{"compound": "In₃ZnCo₄Ir₄Hf₄", "space_group": "P-43m, No. 215", "method": "DFT-PBEsol", "ΔHf [eV per atom]": -0.49}
{"compound": "Nb3Au2", "space_group": "I4/mmm", "system": "(110) surface, 4.8 Å film", "method": "vdW-DF2", "WF [eV]": 4.77}